- bare (110)-oriented NiAl surface, ordered monolayer of the phosphonic acid C18H39O3P (R-PO(OH)2 → RPO3* + H2, R = octadecyl), 3.46 molecules per nm², 2 per cell: rev-vdW-DF2 (remark: this kind of calculation missed its lab check; such tilts were far too large; the molecules pull a cation off the surface, and may etch it) average angle between the molecular tails and the surface normal 53.5 °
- unmodified copper (100), ordered monolayer of the alcohol C4H10O (R-OH → RO* + ½ H2, R = butyl), 4.51 molecules per nm², 2 per cell: rev-vdW-DF2 (remark: this kind of calculation missed its lab check; such tilts were far too large) average angle between the molecular tails and the surface normal 42 °
- unmodified ZrO₂(-111) in the monoclinic phase, ordered monolayer of the carboxylic acid C12H25NO2 (R-COOH → RCOO* + H*, R = 11-aminoundecyl, H* on a surface anion), 4.51 molecules per nm², 2 per cell: rev-vdW-DF2 (remark: this kind of calculation missed its lab check; such tilts were far too large) average angle between the molecular tails and the surface normal 42 °
- unmodified cobalt (0001), ordered monolayer of the carboxylic acid C8H8O2 (R-COOH → RCOO* + ½ H2, R = benzyl), 3.81 molecules per nm², 2 per cell: rev-vdW-DF2 (remark: this kind of calculation missed its lab check; such tilts were far too large) average angle between the molecular tails and the surface normal 67 °
- bare WC(0001), ending in W, ordered monolayer of the carboxylic acid C9H18O2 (R-COOH → RCOO* + ½ H2, R = octyl), 5.47 molecules per nm², 2 per cell: rev-vdW-DF2 (remark: this kind of calculation missed its lab check; such tilts were far too large) average angle between the molecular tails and the surface normal 31.5 °
- bare (100)-oriented ZrN surface, ordered monolayer of the thiol C4H10S (R-SH → RS* + ½ H2, R = butyl), 3.82 molecules per nm², 2 per cell: rev-vdW-DF2 (remark: this kind of calculation missed its lab check; such tilts were far too large) average angle between the molecular tails and the surface normal 57.5 °